Computed values

crystal, case, method, remark, result
OH-terminated α-cristobalite SiO2(101) with 4.9 single Si-OH groups per nm², "band of the O-H stretch of OH bonded to Si (one mode per cell) at the reacting site before the step O-SiMe3* + Al2Me6 → O-Al2Me5* + SiMe4 (earlier: SiMe3(NMe2) binds at O-H and loses NMe2 as HNMe2), 1.6 nm² cell", PBEsol, -, average length of the bonds undergoing the stretching vibration 0.978 Å
hydroxylated (001) surface of monoclinic HfO2 with 7.6 bridging OH groups per nm², "band of the O-H stretch of weakly hydrogen-bonded OH bonded to two Hf (the higher in wavenumber of 2 such; one mode per cell) at the reacting site after the step O-H* + (O)2HfCl2* → (O)3HfCl* + HCl (earlier: HfCl4 binds at O-H and loses Cl as HCl, then the grafted group loses Cl as HCl to another O-H; one surface proton had also moved), 1.1 nm² cell", r2SCAN+rVV10, the product may have lower forms, average length of the bonds undergoing the stretching vibration 0.967 Å; Cartesian interatomic force constant along the bond 47.5 eV/Å²; hydrogen-bonded H···O separation 2.53 Å
β-Si3N4(0001) with 6.0 NH2 and 6.0 NH per nm², "band of the symmetric N-H stretch of weakly hydrogen-bonded NH2 bonded to Si (2 modes per cell) at the reacting site after the step Ru(dmbd)(CO)3 → Ru(dmbd)(CO)2* + CO (dmbd = 2,3-dimethylbutadiene), 1.5 nm² cell", PBEsol, the product may have lower forms, average length of the bonds undergoing the stretching vibration 1.021 Å
OH-terminated α-Al2O3(0001) with 15.3 bridging OH nm⁻², "band of the O-H stretch of OH bonded to two Al (one mode per cell) at the reacting site after the step O-H* + O-Hf(OH)3* → (O)2Hf(OH)2* + H2O (earlier: HfCl4 binds at O-H and loses Cl as HCl, then H2O replaces the grafted group's Cl with OH, releasing HCl (three times)), 1.4 nm² cell", PBEsol, the product may have lower forms, average length of the bonds undergoing the stretching vibration 0.973 Å
hydrogen-terminated silicon (100)-(2×1) with one hydrogen atom at each end of every dimer, "band of the antisymmetric C-H stretch of CH3 bonded to O (mixed with the symmetric C-H stretch of CH3 bonded to C; 2 modes per cell) at the reacting site after the step Si-H* + Hf(MeCp)2Me(OMe) → Si-Hf(MeCp)2(OMe)* + CH4, 1.2 nm² cell", PBEsol, the product may have lower forms, average length of the bonds undergoing the stretching vibration 1.109 Å
amorphous InGaZnO4 with 6.9 OH per nm², "band of the O-H stretch of OH bonded to Ga and In (one mode per cell) at the reacting site before the step O-HfCl3* + H2O → O-HfCl2(OH)* + HCl (earlier: HfCl4 binds at O-H and loses Cl as HCl), 1.2 nm² cell", PBEsol, "one small patch, and a learned potential made the glass; other bonds also changed, which the equation doesn't show", average length of the bonds undergoing the stretching vibration 0.975 Å
Ru(0001) with no preadsorbed species, "band of the antisymmetric C-H stretch of CH2 bonded to C and three Ru (one mode per cell) at the reacting site after the step ZnEt2 → ZnEt* + Et*, 1.0 nm² cell", r2SCAN+rVV10, the product may have lower forms, average length of the bonds undergoing the stretching vibration 1.154 Å; Cartesian interatomic force constant along the bond 17.0 eV/Å²
"Si0.5Ge0.5(100) with each dimer bearing OH at its Si end and H at its Ge end, on alternating sides from dimer to dimer along the row", "band of the antisymmetric Hf-Cl stretch of Cl bonded to Hf (mixed with the motion of the slab's own bonds; 2 modes per cell) at the reacting site after the step O-H* + HfCl4 → O-HfCl3* + HCl, 1.2 nm² cell", rev-vdW-DF2, one random arrangement of the alloy; the product may have lower forms, average length of the bonds undergoing the stretching vibration 2.328 Å